Computed values

Crystal  Symmetry  System  Functional  Remark  Energy of substitution [eV]
tetragonal Ti5CN4  I4/m, tetragonal  Sn substituting for Ti (SnTi) (next to 2 C and 4 N), 1-in-15 replacement  MACE-MPA-0 (machine-learned potential)  -  6.14
NaLiTaNbO6  R3  Pb substituting for Na, 1 in 4  r2SCAN+SOC  doubtful  3.85
ZnCr2O4  I41/amd  In substituting for Zn, 1 in 4  PBE  doubtful: it includes the strain energy of another functional's geometry  1.92
rock salt VC  -  N substituting for C (N_{C}), 1-in-16 replacement  MACE-MPA-0 (machine-learned potential)  -  -1.22
ZnKF3 fluoroperovskite  -  Cd substituting for Zn (CdZn), 1-in-8 replacement  vdW-DF-cx  doubtful: it includes the strain energy of another functional's geometry  1.15
cubic Cr  Im-3m, cubic  substitutional Ti impurity (TiCr), 1-in-32 replacement  SCAN  doubtful: it includes the strain energy of another functional's geometry  -0.03
monoclinic ordered InP0.2As0.8  Cm, monoclinic  Sn substituting for In (SnIn) (site 2 of 5), 1-in-15 replacement  PBE  doubtful: it includes the strain energy of another functional's geometry  0.70
cubic In2O3  -  Sn substituting for In (SnIn) (site 2 of 2), 1-in-16 replacement  SevenNet-0 (machine-learned potential)  -  0.01